compound, system, theory, remark, result
"wz-CoO(0001) with 5.7 bridging OH nm⁻², as a model of the native oxide on cobalt", "reaction [C4H9S]* + Hf(NMe2)4 → NMe2* + [C4H9S]Hf(NMe2)3 (Hf(NMe2)4 = tetrakis(dimethylamido)hafnium) at a full inhibitor layer of butanethiol (bound by BuSH + OH* → C4H9S* + H2O; 5.7 per nm²), less one molecule per cell,, in-plane cell area 1.40 nm², pressure of the gas 10 Pa", transition-state theory on r2SCAN+rVV10, "not checked against measurements; from a constrained structure, not a true saddle; the final products' energy is unknown; with estimated vibrations", "log10 of the net rate per site in s⁻¹, ignoring competing reactions (150 °C) -54.9; log10 of the net rate per site in s⁻¹, ignoring competing reactions (250 °C) -45.5; log10 of the net rate per site in s⁻¹, ignoring competing reactions (350 °C) -39.0"
"NH₂/NH-terminated amorphous Si₃N₄ (4.3 NH₂/nm², 4.3 NH/nm²)", "reaction [C2H3O2]* + Mo(cht)(CO)3 → [C2H3O2]Mo(cht)(CO)2* + CO (Mo(cht)(CO)3 = tricarbonyl(cycloheptatriene)molybdenum) at a full inhibitor layer of acetic acid (bound by AcOH + NH2* → C2H3O2* + NH3; 4.3 per nm²), less one molecule per cell,, in-plane cell area 1.16 nm², pressure of the gas 10 Pa", transition-state theory on ωB97M-V//r2SCAN+rVV10, not checked against measurements; an unconfirmed saddle; its edge-sharing tetrahedra may be unusually reactive; one patch of a glass that a learned potential made; the separated products may be too high; the slab has a lower form; with estimated vibrations, "log10 of the net rate per site in s⁻¹, ignoring competing reactions (150 °C) -8.4; log10 of the net rate per site in s⁻¹, ignoring competing reactions (250 °C) -7.1; log10 of the net rate per site in s⁻¹, ignoring competing reactions (350 °C) -6.1"
Si(100)-(2×1):H with one H per dimer atom, "reaction Ru(tmm)(CO)3 → Ru(tmm)(CO)2* + CO (Ru(tmm)(CO)3 = tricarbonyl(trimethylenemethane)ruthenium) at a full inhibitor layer of butylphosphonic acid (bound by BuPO3H2 + H* → PC4H10O3* + H2; 5.1 per nm²), in-plane cell area 1.18 nm², pressure of the gas 10 Pa", transition-state theory on HSE06-D3(BJ)//r2SCAN+rVV10, "not checked against measurements; a surface atom is drawn up, over an unknown barrier; from a constrained structure, not a true saddle; its electronic state is in doubt; other bonds change too; the final products' energy is unknown; with estimated vibrations", "log10 of the net rate per site in s⁻¹, ignoring competing reactions (150 °C) -66.4; log10 of the net rate per site in s⁻¹, ignoring competing reactions (250 °C) -53.6; log10 of the net rate per site in s⁻¹, ignoring competing reactions (350 °C) -44.8"
bare TiN(100) surface, "reaction Mo(cht)(CO)3 → C10H7MoO3* + H* (by C-H scission, on the surface's metal atoms; Mo(cht)(CO)3 = tricarbonyl(cycloheptatriene)molybdenum) at a full inhibitor layer of butanethiol (bound by BuSH → C4H9S* + ½ H2; 5.6 per nm²), in-plane cell area 1.78 nm², pressure of the gas 10 Pa", transition-state theory on rev-vdW-DF2//r2SCAN+rVV10, "not checked against measurements; from a constrained structure, not a true saddle; its electronic state is in doubt; other bonds change too; the final products' energy is unknown; the inhibitors move aside, over an unknown barrier; the reference layer relaxed to a lower form; with estimated vibrations", "log10 of the net rate per site in s⁻¹, ignoring competing reactions (150 °C) -84.3; log10 of the net rate per site in s⁻¹, ignoring competing reactions (250 °C) -68.9; log10 of the net rate per site in s⁻¹, ignoring competing reactions (350 °C) -58.3"
Co(0001) (clean surface), "reaction MoO2Cl2 → MoO2Cl* + Cl*, in-plane cell area 0.84 nm², pressure of the gas 10 Pa", transition-state theory on rev-vdW-DF2//r2SCAN+rVV10, this method missed its lab check on sticking probabilities; an upper limit; no saddle was found, "log10 of the net rate per site in s⁻¹, ignoring competing reactions (150 °C) 4.3; log10 of the net rate per site in s⁻¹, ignoring competing reactions (250 °C) 4.2; log10 of the net rate per site in s⁻¹, ignoring competing reactions (350 °C) 4.2; log10 of the net rate per site in s⁻¹, ignoring competing reactions (450 °C) 4.1"
amorphous SiO₂ surface bearing 4.1 OH groups per nm², "reaction [CHO2]* + Ru(EtCp)2 → EtCp* + [CHO2]Ru(EtCp) (Ru(EtCp)2 = bis(ethylcyclopentadienyl)ruthenium) at a full inhibitor layer of HCOOH (bound by HCOOH + OH* → CHO2* + H2O; 4.1 per nm²), less one molecule per cell,, in-plane cell area 1.45 nm², pressure of the gas 10 Pa", transition-state theory on rev-vdW-DF2//r2SCAN+rVV10, "not checked against measurements; from a constrained structure, not a true saddle; one patch of a glass that a learned potential made; the constraint may raise the top; the separated products may be too high; the slab has a lower form; with estimated vibrations", "log10 of the net rate per site in s⁻¹, ignoring competing reactions (150 °C) -36.7; log10 of the net rate per site in s⁻¹, ignoring competing reactions (250 °C) -30.3; log10 of the net rate per site in s⁻¹, ignoring competing reactions (350 °C) -25.9"
W(110) (clean surface), "reaction Zr(NMe2)4 → C8H23N4Zr* + H* (by C-H scission; Zr(NMe2)4 = tetrakis(dimethylamido)zirconium), in-plane cell area 1.13 nm², pressure of the gas 10 Pa", transition-state theory on r2SCAN+rVV10, this method missed its lab check on sticking probabilities, "log10 of the net rate per site in s⁻¹, ignoring competing reactions (150 °C) 4.2; log10 of the net rate per site in s⁻¹, ignoring competing reactions (250 °C) 4.1; log10 of the net rate per site in s⁻¹, ignoring competing reactions (350 °C) 4.1; log10 of the net rate per site in s⁻¹, ignoring competing reactions (450 °C) 4.1"
amorphous Al₂O₃ surface bearing 7.2 OH groups per nm², "reaction [C2H5O]* + Ru(tmm)(CO)3 → [C2H5O]Ru(tmm)(CO)2* + CO (Ru(tmm)(CO)3 = tricarbonyl(trimethylenemethane)ruthenium) at a full inhibitor layer of ethanol (bound by EtOH + OH* → C2H5O* + H2O; 5.4 per nm²), in-plane cell area 1.11 nm², pressure of the gas 10 Pa", transition-state theory on HSE06-D3(BJ)//r2SCAN+rVV10, not checked against measurements; one patch of a glass that a learned potential made; the slab has a lower form; with estimated vibrations, "log10 of the net rate per site in s⁻¹, ignoring competing reactions (150 °C) -21.0; log10 of the net rate per site in s⁻¹, ignoring competing reactions (250 °C) -17.3; log10 of the net rate per site in s⁻¹, ignoring competing reactions (350 °C) -14.8"
bare Ru(0001), "reaction [C5H6O2]H* + Hf(NMe2)4 → [C5H6O2]Hf(NMe2)3* + HNMe2 (Hf(NMe2)4 = tetrakis(dimethylamido)hafnium) at a full inhibitor layer of acetylacetone (enol) (bound by Hacac → C5H7O2* + ½ H2; 2.5 per nm²), 1.57 nm² cell, gas at 10 Pa", transition-state theory on r2SCAN+rVV10, not checked against measurements; with estimated vibrations, "log10 of the net rate per site in s⁻¹, ignoring competing reactions (150 °C) -3.6; log10 of the net rate per site in s⁻¹, ignoring competing reactions (250 °C) -4.2; log10 of the net rate per site in s⁻¹, ignoring competing reactions (350 °C) -4.6"
Mo(110) (clean surface), "reaction [C6H17N2Si]* + Mo(MeCp)(CO)2(NO) → [C6H17N2Si]Mo(MeCp)(CO)(NO)* + CO (Mo(MeCp)(CO)2(NO) = dicarbonyl(methylcyclopentadienyl)(nitrosyl)molybdenum) at a full inhibitor layer of bis(dimethylamino)dimethylsilane (bound by SiMe2(NMe2)2 → SiC6H17N2* + ½ H2; 2.0 per nm²), in-plane cell area 1.54 nm², pressure of the gas 10 Pa", transition-state theory on optB88-vdW//r2SCAN+rVV10, not checked against measurements; an unconfirmed saddle; the separated products may be too high; with estimated vibrations, "log10 of the net rate per site in s⁻¹, ignoring competing reactions (150 °C) -21.6; log10 of the net rate per site in s⁻¹, ignoring competing reactions (250 °C) -18.4; log10 of the net rate per site in s⁻¹, ignoring competing reactions (350 °C) -16.2"
amorphous MoO3 with 4.1 OH per nm² (a model of molybdenum's native oxide), "reaction Hf(NMe2)4 → Hf(NMe2)3* + NMe2* (Hf(NMe2)4 = tetrakis(dimethylamido)hafnium) at a full inhibitor layer of butanethiol (bound by BuSH + OH* → C4H9S* + H2O; 4.1 per nm²), less one molecule per cell,, 1.46 nm² cell, gas at 10 Pa", transition-state theory on rev-vdW-DF2//r2SCAN+rVV10, "not checked against measurements; from a constrained structure, not a true saddle; in the adsorbed product the ligand only bridges to the surface; one patch of a glass that a learned potential made; the product can fall back, so it assumes a further step that takes 1 s; with estimated vibrations", "log10 of the net rate per site in s⁻¹, ignoring competing reactions (150 °C) -8.5; log10 of the net rate per site in s⁻¹, ignoring competing reactions (250 °C) -10.0; log10 of the net rate per site in s⁻¹, ignoring competing reactions (350 °C) -10.9"
amorphous HfO₂ surface bearing 6.7 OH groups per nm², "reaction O-H* + HfCp(NMe2)3 → O-Hf(C5H5)(NMe2)2* + HNMe2 (HfCp(NMe2)3 = (cyclopentadienyl)tris(dimethylamido)hafnium) at a full inhibitor layer of pyrrole (bound by pyrrole + OH* → C4H4N* + H2O; 3.3 per nm²), less one molecule per cell,, in-plane cell area 1.19 nm², pressure of the gas 10 Pa", transition-state theory on rev-vdW-DF2//r2SCAN+rVV10, not checked against measurements; a spectator ligand has slipped on or left its metal; an unconfirmed saddle; one patch of a glass that a learned potential made; the separated products may be too high; with estimated vibrations, "log10 of the net rate per site in s⁻¹, ignoring competing reactions (150 °C) -9.9; log10 of the net rate per site in s⁻¹, ignoring competing reactions (250 °C) -9.1; log10 of the net rate per site in s⁻¹, ignoring competing reactions (350 °C) -8.8"
AlN(0001) with three NH₂ and one NH₃ per four surface Al atoms, "reaction N-H* + Ru(EtCp)(dmpd) → N-Ru(dmpd)* + EtCpH (Ru(EtCp)(dmpd) = (2,4-dimethylpentadienyl)(ethylcyclopentadienyl)ruthenium), in-plane cell area 1.00 nm², pressure of the gas 10 Pa", transition-state theory on rev-vdW-DF2//r2SCAN+rVV10, this method missed its lab check on sticking probabilities; an upper limit; crowded by its periodic images; the polar slab has an unscreened field; with estimated vibrations, "log10 of the net rate per site in s⁻¹, ignoring competing reactions (150 °C) -32.1; log10 of the net rate per site in s⁻¹, ignoring competing reactions (250 °C) -26.2; log10 of the net rate per site in s⁻¹, ignoring competing reactions (350 °C) -22.1; log10 of the net rate per site in s⁻¹, ignoring competing reactions (450 °C) -19.2"
amorphous Ta₂O₅ surface bearing 4.7 OH groups per nm², "reaction MoCl5 → MoCl4* + Cl* at a full inhibitor layer of aniline (bound by aniline + OH* → C6H6N* + H2O; 3.9 per nm²), in-plane cell area 1.27 nm², pressure of the gas 10 Pa", transition-state theory on r2SCAN+rVV10, "not checked against measurements; from a constrained structure, not a true saddle; its electronic state is in doubt; one patch of a glass that a learned potential made; other bonds change too; the adsorbed precursor is ionized, so this holds only at about one per cell; the constraint may raise the top; the product can fall back, so it assumes a further step that takes 1 s; the slab has a lower form; with estimated vibrations", "log10 of the net rate per site in s⁻¹, ignoring competing reactions (250 °C) -17.5; log10 of the net rate per site in s⁻¹, ignoring competing reactions (400 °C) -16.5; log10 of the net rate per site in s⁻¹, ignoring competing reactions (550 °C) -15.9"
amorphous TiO₂ surface bearing 4.1 OH groups per nm², "reaction O-[C4H12NSi]* + HfCl4 → O-HfCl3* + [C4H12NSi]Cl* at a full inhibitor layer of bis(dimethylamino)dimethylsilane (bound by SiMe2(NMe2)2 + H* → SiC4H12N* + C2H7N; 2.0 per nm²), less one molecule per cell,, in-plane cell area 1.46 nm², pressure of the gas 10 Pa", transition-state theory on HSE06-D3(BJ)//r2SCAN+rVV10, "not checked against measurements; a higher saddle may lie on the way; one patch of a glass that a learned potential made; the product can fall back, so it assumes a further step that takes 1 s; with estimated vibrations", "log10 of the net rate per site in s⁻¹, ignoring competing reactions (150 °C) -12.9; log10 of the net rate per site in s⁻¹, ignoring competing reactions (250 °C) -10.5; log10 of the net rate per site in s⁻¹, ignoring competing reactions (350 °C) -8.8"
amorphous WO3 with 4.1 OH per nm² (a model of tungsten's native oxide), "reaction O-H* + RuO4 → O-RuO3(OH)*, 1.46 nm² cell, gas at 10 Pa", transition-state theory on optB88-vdW//r2SCAN+rVV10, "r2SCAN+rVV10 missed its lab check on sticking probabilities; a lower path may exist; one patch of a glass that a learned potential made; the product can fall back, so it assumes a further step that takes 1 s; the product isn't quite the equation's; with estimated vibrations", "log10 of the net rate per site in s⁻¹, ignoring competing reactions (150 °C) -15.7; log10 of the net rate per site in s⁻¹, ignoring competing reactions (250 °C) -14.9; log10 of the net rate per site in s⁻¹, ignoring competing reactions (350 °C) -14.4; log10 of the net rate per site in s⁻¹, ignoring competing reactions (450 °C) -14.0"